Calculated properties

Pd3Cu [P63/mmc], (0001) surface, 4.4 Å film by r²SCAN+SOC -> specific surface energy 1.50 J/m2
Ba<sub>3</sub>Lu<sub>2</sub>O<sub>6</sub> [I4/mmm], (101) facet, 8.4 Å film by r²SCAN -> ionization potential 4.23 eV